First-principles data

PET-OMat-S (machine-learned potential) predicts that Cd₃Se₂Te [P3m1, trigonal] has an atomic volume of 32.0 Å³ per atom.

PBEsol gives CuTlSe₂ [I4̄2d, tetragonal] a ΔH_f of -0.22 eV per atom. As measured, it has a formation enthalpy of -97.2 kJ/mol (298 K, EMF).

PET-OMat-S (machine-learned potential) predicts that the Yᵢ⁰ defect in yttrium orthoaluminate (YAlO₃) [R32, rhombohedral] (40-atom cell, from the pure elements) has a defect formation enthalpy ΔH_f of 2.49 eV.

PET-OMAD-S (machine-learned potential) predicts that Nb2CN [R-3m] has an atomic volume of 10.8 Å³ per atom.

PBEsol predicts that Pb₆SeSTe₄ [Cmmm, orthorhombic] (remark: doubtful: the cell and its end members may not have kept one structure) has a Pb₃SeTe₂–Pb₃STe₂ mixing energy (I4/mmm endmembers as reference) of 0.704 meV/atom.

PBEsol gives the (112̄0) surface of Li₂NbBiO₆ [R3̄, rhombohedral] (5.2 Å film) a mean nearest-neighbor separation of 1.938 Å, a film thickness measured between the outermost atomic centers of 4.703 Å and a shortest interatomic distance of 1.759 Å.

PBEsol predicts that Au substituting for Cd in ZnCdGe2P4 [I-4] (1 in 4) (remark: doubtful) has an average nearest-neighbor distance at the 4-coordinate dopant site of 2.412 Å.

LAK predicts that S substituting for C in HfZrCN [R3m] (1 in 7) (remark: doubtful: it includes the strain energy of another functional's geometry) has a substitution energy E_sub of 0.55 eV.

LDA gives ordered Sn₀.₁₂₅Si₀.₃₇₅Ge₀.₅ [Amm2, orthorhombic] a ΔH_f of 0.06 eV per atom.

PBEsol gives the P(C) defect in LiC [Immm, orthorhombic] (1 in 16) a total magnetization of the cell of 0.927 μ_B and a max. atomic spin moment m_s of 0.165 μ_B.

PBEsol predicts that the (001) surface of α-PbO2-type germania (4.8 Å film) has an electron affinity of 4.89 eV.

PBE predicts that WTeMoO9 [Amm2] (remark: doubtful: the cell and its end members may not have kept one structure) has a W₂MoO₉–Te₂MoO₉ mixing energy (Cmmm endmembers as reference) of -18.82 meV/atom.

PW91 predicts that CsCl-type CoFe has a max. atomic spin moment m_s of 2.683 μ_B. In the lab, it shows an ordered moment of 2.9 μB (for Fe).

PBE gives Na3PSe4 [P-421c] an atomic volume of 25.1 Å³ per atom.

r2SCAN predicts that Remeika phase La₃Co₄Sn₁₃ (remark: doubtful) has a DOS within ~0.4 eV of E_F of 0.371 states/eV per atom.

MACE-MPA-0 (machine-learned potential) gives Sr2HfZrS4O2 [C2/m] an atomic volume of 20.3 Å³ per atom.